Relaxed structures from a DFT study of these cases:
- Cl on Al's site in PtAl2 (Fm-3m)
- Cl on Pt's site in PtAl2 (Fm-3m)
- an added Cl atom in PtAl2 (Fm-3m)

They can include metastable forms and reference structures, such as a clean host or a free molecule. Learned potentials proposed many of the starting structures, and made any amorphous part.

A periodic cell (Al128ClPt64), relaxed in r2SCAN:
193
Lattice="0 11.8118 11.8118 11.8118 0 11.8118 11.8118 11.8118 0" pbc="T T T"
Pt 8.859 8.859 -0.001
Al 7.37 7.37 1.461
Al 10.348 10.348 1.461
Al 1.321 1.321 1.619
Al 4.584 4.584 1.619
Pt 2.953 2.953 2.863
Pt 5.897 2.953 2.98
Pt 2.953 5.897 2.98
Pt 14.765 11.82 2.98
Pt 11.82 14.765 2.98
Al 7.388 4.438 4.427
Al 4.438 7.388 4.427
Al 7.385 7.385 4.421
Al 10.328 7.39 4.424
Al 7.39 10.328 4.424
Al 10.333 10.333 4.421
Al 13.28 10.329 4.427
Al 10.329 13.28 4.427
Al 4.473 1.433 4.529
Al 1.433 4.473 4.529
Al 4.473 4.473 4.529
Al 13.245 13.245 4.529
Pt 5.928 5.928 5.935
Pt 8.859 8.859 5.9
Pt 11.79 11.79 5.935
Pt 14.765 14.765 5.908
Al 7.388 1.482 7.39
Al 4.431 4.431 7.4
Al 7.388 4.424 7.39
Al 10.32 4.447 7.364
Al 1.482 7.388 7.39
Al 4.424 7.388 7.39
Al 7.397 7.397 7.388
Al 10.335 7.382 7.381
Al 13.271 7.398 7.364
Al 4.447 10.32 7.364
Al 7.382 10.335 7.381
Al 10.321 10.321 7.388
Al 13.293 10.33 7.39
Al 16.236 10.33 7.39
Al 7.398 13.271 7.364
Al 10.33 13.293 7.39
Al 13.287 13.287 7.4
Al 16.243 13.287 7.4
Al 10.33 16.236 7.39
Al 13.287 16.243 7.4
Pt 8.853 5.915 8.862
Pt 5.915 8.853 8.862
Pt 11.803 8.864 8.862
Pt 17.727 8.864 8.862
Pt 8.864 11.803 8.862
Pt 14.765 11.812 8.863
Pt 20.665 11.803 8.862
Pt 11.812 14.765 8.863
Pt 17.717 14.765 8.863
Pt 8.864 17.727 8.862
Pt 14.765 17.717 8.863
Pt 11.803 20.665 8.862
Al 13.106 4.612 10.1
Al 4.612 13.106 10.1
Al 10.299 1.491 10.334
Al 7.378 4.43 10.335
Al 10.299 4.415 10.334
Al 4.43 7.378 10.335
Al 7.384 7.384 10.345
Al 10.346 7.372 10.345
Al 13.303 7.419 10.334
Al 16.226 7.419 10.334
Al 1.491 10.299 10.334
Al 4.415 10.299 10.334
Al 7.372 10.346 10.345
Al 10.334 10.334 10.345
Al 13.288 10.34 10.335
Al 16.242 10.34 10.335
Al 19.196 10.334 10.345
Al 7.419 13.303 10.334
Al 10.34 13.288 10.335
Al 13.292 13.292 10.336
Al 16.238 13.292 10.336
Al 19.189 13.288 10.335
Al 7.419 16.226 10.334
Al 10.34 16.242 10.335
Al 13.292 16.238 10.336
Al 16.238 16.238 10.336
Al 10.334 19.196 10.345
Al 13.288 19.189 10.335
Pt 11.841 5.877 11.8
Pt 8.859 8.859 11.811
Pt 14.765 8.874 11.82
Pt 5.877 11.841 11.8
Pt 11.816 11.816 11.81
Pt 17.714 11.816 11.81
Pt 8.874 14.765 11.82
Pt 14.765 14.765 11.817
Pt 20.656 14.765 11.82
Pt 11.816 17.714 11.81
Pt 17.714 17.714 11.81
Pt 14.765 20.656 11.82
Al 10.311 4.42 13.29
Al 7.385 7.385 13.279
Al 10.348 7.37 13.273
Al 13.297 7.406 13.29
Al 16.232 7.406 13.29
Al 4.42 10.311 13.29
Al 7.37 10.348 13.273
Al 10.333 10.333 13.279
Al 13.284 10.339 13.288
Al 16.245 10.339 13.288
Al 19.197 10.333 13.279
Al 7.406 13.297 13.29
Al 10.339 13.284 13.288
Al 13.29 13.29 13.284
Al 16.239 13.29 13.284
Al 19.19 13.284 13.288
Al 22.123 13.297 13.29
Al 7.406 16.232 13.29
Al 10.339 16.245 13.288
Al 13.29 16.239 13.284
Al 16.239 16.239 13.284
Al 19.19 16.245 13.288
Al 10.333 19.197 13.279
Al 13.284 19.19 13.288
Al 16.245 19.19 13.288
Al 13.297 22.123 13.29
Al 13.133 4.584 13.431
Al 4.584 13.133 13.431
Pt 8.854 5.911 14.759
Pt 5.911 8.854 14.759
Pt 11.807 8.863 14.759
Pt 17.723 8.863 14.759
Pt 8.863 11.807 14.759
Pt 14.765 11.812 14.758
Pt 20.666 11.807 14.759
Pt 11.812 14.765 14.758
Pt 17.718 14.765 14.758
Pt 8.863 17.723 14.759
Pt 14.765 17.718 14.758
Pt 11.807 20.666 14.759
Al 10.333 7.385 16.233
Al 13.28 7.388 16.239
Al 7.385 10.333 16.233
Al 10.328 10.328 16.236
Al 13.291 10.328 16.231
Al 16.239 10.328 16.231
Al 7.388 13.28 16.239
Al 10.328 13.291 16.231
Al 13.281 13.281 16.22
Al 16.248 13.281 16.22
Al 19.202 13.291 16.231
Al 10.328 16.239 16.231
Al 13.281 16.248 16.22
Al 16.248 16.248 16.22
Al 19.202 16.239 16.231
Al 22.141 16.25 16.239
Al 13.291 19.202 16.231
Al 16.239 19.202 16.231
Al 19.202 19.202 16.236
Al 16.25 22.141 16.239
Pt 8.859 8.859 17.712
Pt 14.765 8.852 17.707
Pt 11.803 11.803 17.697
Pt 17.727 11.803 17.697
Pt 8.852 14.765 17.707
Pt 14.765 14.765 17.67
Pt 20.677 14.765 17.707
Pt 11.803 17.727 17.697
Pt 17.727 17.727 17.697
Pt 23.602 17.74 17.747
Pt 14.765 20.677 17.707
Pt 17.74 23.602 17.747
Al 13.294 13.294 19.133
Al 16.236 13.294 19.133
Al 13.294 16.236 19.133
Al 16.236 16.236 19.133
Al 10.335 10.335 19.193
Al 13.271 10.32 19.176
Al 10.32 13.271 19.176
Al 19.209 16.259 19.176
Al 16.259 19.209 19.176
Al 19.194 19.194 19.193
Al 22.132 19.209 19.2
Al 19.209 22.132 19.2
Pt 14.765 11.785 20.627
Pt 11.785 14.765 20.627
Pt 17.744 14.765 20.627
Pt 14.765 17.744 20.627
Al 13.106 13.106 21.911
Al 16.423 16.423 21.911
Al 19.183 19.183 22.157
Al 22.158 22.158 22.157
Cl 14.765 14.765 23.018
Pt 11.841 11.841 23.611
Pt 17.688 17.688 23.611
